DFT results

a single Ti adatom on monolayer WS2; r2SCAN+rVV10; d_min(adatom–S) at the saddle point of the lowest-energy hopping path: 2.46 angstrom; perpendicular height at the transition state for the most favourable hop, referenced to the clean surface's highest atom: 1.97 angstrom; Bader partial charge at the lowest-barrier hop's transition state: 0.70 e; absolute Hirshfeld spin moment of the adatom at the saddle point of the easiest hop: 2.93 Bohr magnetons
Zn/1T-SnS2 monolayer (single adatom); r2SCAN+rVV10 (remark: may depend on the cell and k-mesh); d_min(adatom–S) at the saddle point of the lowest-energy hopping path: 2.22 angstrom; perpendicular height at the transition state for the most favourable hop, referenced to the clean surface's highest atom: 0.72 angstrom; Bader partial charge at the lowest-barrier hop's transition state: 0.89 e; absolute Hirshfeld spin moment of the adatom at the saddle point of the easiest hop: 0.01 Bohr magnetons